Simulation summary

| crystal | system | functional | remark | common logarithm of the desorption rate coefficient k_des in s⁻¹ at 200 °C | common logarithm of the desorption rate coefficient k_des in s⁻¹ at 300 °C | common logarithm of the desorption rate coefficient k_des in s⁻¹ at 400 °C |
|---|---|---|---|---|---|---|
| Al(CH3CH(CH2)CH3)2F adsorbed on Al-terminated D023-ZrAl3(110) | - | detailed balance with unit sticking on rev-vdW-DF2 | this method missed its lab check on binding energies; some starts fell apart, so it may be short-lived | 0.6 | 3.7 | 5.9 |
| CH₂CF₂* on Rh(100) | - | detailed balance with unit sticking on RPBE//rev-vdW-DF2 | the same calculation in rev-vdW-DF2 missed its lab check on binding energies | 11.4 | 12.3 | 12.9 |
| Cu(dmap)2 adsorbed on Al/Cu-terminated θ-CuAl2(101) | dmap: 1-dimethylamino-2-propoxide | detailed balance with unit sticking on RPBE//rev-vdW-DF2 | the same calculation in rev-vdW-DF2 missed its lab check on binding energies; a bond is so stretched that an adsorbate may be little more than its pieces; some starts fell apart, so it may be short-lived | -6.1 | -1.9 | 1.0 |
| Al(CH₃)₃ surface species on a Ni₂Al₃(101̄1) slab with aluminum termination | - | detailed balance with unit sticking on r2SCAN+rVV10//rev-vdW-DF2 | the same calculation in rev-vdW-DF2 missed its lab check on binding energies; some starts fell apart, so it may be short-lived | 4.2 | 6.5 | 8.1 |